Calculated properties

Compound; Symmetry; Case; Theory; Electron work function [eV]
Cu4Al3 (11-20); R3m; 6.8 Å thin film; HSE06; 4.3